Computed values

With HSE06, we obtain for a tungsten–strontium defect pair (W<sub>Hf</sub>–Sr<sub>Hf</sub>) in HfZrO<sub>4</sub> (Pc, No. 7) (polar orthorhombic phase, Hf and Zr in alternate (001) planes, charge -2, spin 1, about C1 symmetry, nucleus: Zr with 7 O at 2.04 to 2.25 Å, 3.43 Å from the atom with the most spin) (remark: hardly checked against measurements for such a metal; the isotropic part is numerically unsure by about 3 MHz; the isotropic part lacks core polarization) a zirconium-91 principal hyperfine coupling (smallest in magnitude) of -5.33 MHz, a ⁹¹Zr principal hyperfine coupling constant of intermediate magnitude of -5.91 MHz and a zirconium-91 principal hyperfine coupling (largest in magnitude) of -6.47 MHz.